Computed values

* LaPtTe (No. 187): HSE06 calculated band gap 0.00 eV
* Ga2SbBi (I-42d), on the lattice of In2SbBi: r²SCAN ⟨d_NN⟩ 2.862 Å, Ga-site bond length averaged over the 4 nearest neighbours 2.882 Å
* CaMnSi2O6 (No. 148), -1% uniaxial deformation along [11-20]: r²SCAN max. atomic spin moment m_s 4.432 μB, E_strained − E_unstrained 0.453 meV/atom, uniaxial stress (tension positive) -1.125 GPa
* fluorite-type CoSi2 (Fm-3m), +2% biaxial strain in the (111) plane: r2SCAN+rVV10 density of states N(E) averaged over approximately E_F ± 0.2 eV 0.334 states/eV per atom, mean carrier speed at the Fermi energy 7.590 10⁵ m/s, polarization-averaged intraband plasma energy 6.431 eV, basal-plane Drude plasma energy ħω_p 6.385 eV, ħω_p,c 6.521 eV, bulk resistivity × MFP, directional mean 9.492 10⁻¹⁶ Ω m² [experiment: unstrained CoSi2 (Fm-3m): plasma energy = 5.8 eV (optical)]
* ScIn2AlN4 (P2/m): PBEsol direction-averaged n(0) 2.942
* Hg2MgZn3S6 (No. 8), applied [001]–[010] shear of +2.25%: HSE06 calculated min. direct gap 1.830 eV, E_strained − E_unstrained 0.816 meV/atom, shear stress 0.520 GPa
* Mo4MgGeC2 (No. 187): r²SCAN formation energy -0.06 eV per atom
* ordered Mg0.2Cd0.8Se0.4Te0.6 (No. 160): r²SCAN volume 32.3 Å^3/atom